DFT results

| Crystal | Symmetry | Case | Theory | Remark | Result |
|---|---|---|---|---|---|
| zirconium nitride ZrN | Fm3̄m | Mo hopping between interstitial positions | r2SCAN meta-GGA | not checked against measurements | migration barrier (in all three dimensions) 1.44 eV; solution energy at the highest saddle (against bulk Mo) 11.17 eV |
| one Ru atom on free-standing graphene with a divacancy whose 4 rim atoms are replaced by N | - | - | r2SCAN+rVV10 | this method missed its lab check | binding energy (at its deepest site, against the free atom, positive if bound) 7.07 eV; energy relative to the free atom (at the transition state for passing through) -7.05 eV; energy relative to bulk Ru (at its deepest site) -0.39 eV; energy relative to bulk Ru (at the transition state for passing through) -0.37 eV; energy relative to an adatom on the pristine sheet (at its deepest site) -5.63 eV; energy relative to an adatom on the pristine sheet (at the transition state for passing through) -5.61 eV |
| first transition state in the aqueous cleavage of the Hf-O bond of Hf(OH)3-OAl(OH)2(H2O) (a cluster model of doped or mixed HfO2) by HCl | - | 3 further explicit waters, etchant at 1 mol/L, its parts already together, a path on which the metal first binds the new group; at this point: Hf-Cl forms | B3LYP-D4/C-PCM | - | Hf-O distance (bond to the leaving group) 2.213 Å; magnitude of the imaginary frequency 88 cm-1; Hf-Cl distance (forming bond) 3.382 Å; angle between the forming bond and the bond to the leaving group 139 degrees |
| N3≡Ga• dangling bond near the Si₃N₄/GaN polar-face interfaces | - | 0.6 Å into the GaN from interface 1, the Ga face, (0001), of GaN against Si3N4, total charge 0, reaction: Ga• + H2 → Ga-H + H | LC-ωPBE + transition-state theory with a kT/h prefactor | one path at one site in one model; the released atom ends up bonded, not free; not checked against measurements | log10 of the zero-point-corrected forward rate per second (at 125 °C) 6.7; log10 of the zero-point-corrected forward rate per second (at 400 °C) 9.5; log10 of the zero-point-corrected reverse rate per second (at 125 °C) -1.3; log10 of the zero-point-corrected reverse rate per second (at 400 °C) 4.7 |
| rock salt ZnO with uncompensated vacancies on 4.17% of the O sites | - | unstrained Zn₄₈O₄₆ supercell | r2SCAN meta-GGA | not checked against measurements | lattice constant a 4.262 Å |
| β-Ga2O3 | C2/m | Al on Ga's site next to interstitial O, charge +1, spin 1/2, on the Ga site with 6 O at a mean 2.00 Å, about C1 symmetry, nucleus: O with 3 Ga at 1.84 to 1.94 Å, 2.61 Å from the atom with the most spin | r2SCAN on HSE06 geometries | in a test radical the isotropic part was over 25% off the all-electron value | isotropic ¹⁷O hyperfine coupling a -8.61 MHz; axial ¹⁷O hyperfine coupling b (A∥ = a + 2b) -5.84 MHz |
| the gas-phase reaction Cu(OiPr) → Cu(OH) + propene | - | - | transition-state theory on ωB97M(2)//ωB97M-V | not checked against measurements | log10 of the high-pressure rate constant in s⁻¹ (200 °C) -12.3; log10 of the high-pressure rate constant in s⁻¹ (300 °C) -7.7; log10 of the high-pressure rate constant in s⁻¹ (400 °C) -4.5 |
| Ca-Au compound CaAu₂ | Imma | r2SCAN-relaxed structure, a < b < c | DFT (PBEsol) | - | product ρλ of resistivity and mean free path (constant mean free path, along a) 12.5 ×10⁻¹⁶ Ω m²; product ρλ of resistivity and mean free path (constant mean free path, along b) 21.1 ×10⁻¹⁶ Ω m²; product ρλ of resistivity and mean free path (constant mean free path, along c) 15.2 ×10⁻¹⁶ Ω m²; product ρλ of resistivity and mean free path (constant mean free path, from the conductivity's mean over directions) 15.5 ×10⁻¹⁶ Ω m² |
| reaction Ti(CH3CH(CH2)CH3)CpCl2* → Ti(CH3C(CH2)CH3)CpCl2* + H* on Al-terminated γ-TiAl(110) | - | - | RPBE//rev-vdW-DF2 | may include the slab's own magnetism; the barrier may be too low, as DFT didn't follow the whole path; the barrier may be far too high, as the path may not begin at the reactant's lowest pose | activation barrier from the adsorbed reactant 0.81 eV |
| initially bare bixbyite Y₂O₃(111) surface at an adsorbed HF coverage of 4.6 nm⁻² | - | 1.94 nm² surface cell | r2SCAN+rVV10 | a rebuilt layer, which a real surface needn't reach; from a provisional projection | mean ICOHP of the intact back bonds to O before the modification (surface Y bonded to 1 F of the added atoms) -3.69 eV; mean ICOHP of the intact back bonds to O after the modification (surface Y bonded to 1 F of the added atoms) -3.27 eV |
| Y/Ta co-doped tetragonal HfO₂ (P42/nmc) with 3.12% Y and 3.12% Ta on the cation sites | - | no applied stress, one SQS realization with cell contents Hf₃₀YTaO₆₄ | r2SCAN meta-GGA | the same calculation in r2SCAN+rVV10 missed its lab check; the tetragonal cell has distorted in this method | energy relative to the polar Pca21 phase 71.4 meV per formula unit |
| polar orthorhombic (Pca2_1) HfO₂, La on 6.25% of cation sites, Gd on 6.25% of cation sites, compensating O vacancies on 3.12% of O sites | - | σ = 0, Hf₂₈La₂Gd₂O₆₂ SQS (one configuration), homogeneous P reversal through P4_2/nmc | DFT-LDA | the same calculation in r2SCAN+rVV10 missed its lab check; includes an atom's hop to another site; real films switch at far lower fields | intrinsic coercive field from the path's steepest slope (forward) 7.2 MV/cm; intrinsic coercive field from the path's steepest slope (backward) 6.7 MV/cm |
| diamond (C) | - | substitutional B atom complexed with a substitutional B atom, charge 0, atom: C with 1 B at 1.53 Å and 3 C at 1.53 to 1.57 Å, 1.5 Å from the defect | PBEsol ΔSCF on r2SCAN geometries | such values missed their lab check | core-level C 1s binding-energy shift (relative to the perfect crystal) -0.95 eV |
| gaseous NbO(OEt)3 | - | - | PBE0-D3(BJ) | - | shortest Nb-O distance (centre to ligand) 1.703 Å; longest Nb-O distance (centre to ligand) 1.890 Å; intrinsic atomic orbital charge on the central Nb 1.71 e; Bader charge on the central Nb 2.72 e |
| Σ53 (6-41)[11-2] symmetric tilt grain boundary in bcc W | - | - | PBEsol + SOC + Landauer transport | the same calculation in r2SCAN missed its lab check | specific resistance 1.42 fΩ m²; mean electron reflection probability 52.4 %; Landauer conductance per area 0.3680 ×10¹⁵ S/m² |
| half-Heusler BiNiMg | F4̄3m | relaxed using the r2SCAN functional | HSE06 + Boltzmann transport with a constant relaxation time | the same calculation in r2SCAN missed its lab check on Hall coefficients for a constant mean free path | ordinary weak-field Hall coefficient at 295 K (negative if electron-like) 1.88 ×10⁻¹⁰ m³/C |
| the gas-phase dissociation PCl2(OSiMe3) → PCl(OSiMe3) + Cl | - | - | ωB97M-V//ωB97X-D3(BJ) | not checked against measurements | bond dissociation energy at 0 K 3.58 eV |
| α-Al2O3 | R-3c | Mg on Al's site, with the pure elements as reservoirs | rev-vdW-DF2 with HSE06 band edges | not checked against measurements | formation energy with Fermi level in mid gap 1.11 eV; most stable charge with Fermi level in mid gap -1 e |
| 2H-WS₂:Ta (P63/mmc, [Ta] = 5.7×10²⁰ cm⁻³, 3.12% of W sites) | - | bulk layered material, ordered neutral dopants, lattice constants fixed at pristine r2SCAN+rVV10 values, SOC neglected | LAK on r2SCAN+rVV10 geometries | not checked against measurements | energy of the conduction valley at 0.25 of the way from K to H relative to the band edge (undoped host) 0.163 eV; change on doping in the energy of the conduction valley at 0.25 of the way from K to H relative to the band edge 0.014 eV |
| gaseous Sb(SiMe3)Cl2 | - | - | PBE0-D3(BJ) | - | dipole moment 3.75 D; HOMO energy -6.71 eV; theoretical HOMO-LUMO gap 5.00 eV; zero-point energy 298.8 kJ/mol; standard entropy at 298 K 472 J/(mol K); harmonic wavenumber of the strongest infrared band 862 cm-1 |
| free-standing (10-11) film of 3 cation layers cut from hexagonal (P-3m1) La2O3 | - | indexed with a = 3.9 Å, b = 3.9 Å, c = 6.1 Å, no adsorbates | one-shot HSE06 on r2SCAN+rVV10 orbitals and geometries | not checked against measurements; the film left that phase as it relaxed, and what it became depends on the search | excess energy per surface area (mean of both faces, relative to the crystal) 1.053 J/m²; energy relative to the bulk hexagonal (P-3m1) phase 599.5 meV per cation |
| single Rh_ad on clean W₂N(001) (β-Mo₂N type, tetragonal) | - | reacted surface configurations included | RPBE | the same calculation in r2SCAN+rVV10 missed its lab check; it reacts with the surface, and a lower structure may well be missing; the surface is metastable, as it has a lower form | binding energy against the free atom (positive if bound) 5.19 eV |
| Rh | Fm3̄m | substitutional Ge solute on the Rh site at a coherent (111) twin boundary | r2SCAN meta-GGA | this method missed its lab check | change in the fault energy per 1% of sites (estimated for a dilute random solution) -4.1 mJ/m² |
| (101) face of alpha-cristobalite SiO₂ carrying 4.9 hydroxyls per square nanometre as single silanols | - | C atom (in C16H41HfN4; bonded to 3 H and C; 2.5 Å above the adsorbate-free surface's top heavy atom) of reacted Hf(NEt2)4 (turned into C16H41HfN4 (with H from the slab, on O)), θ = 0.61 nm⁻² | PBEsol ΔSCF on r2SCAN+rVV10 geometries | its lab check passed, but had no case like this; other products may be lower | core-level C 1s binding energy (from the vacuum level of the adsorbate-free surface, calibrated to one measured line) 290.55 eV |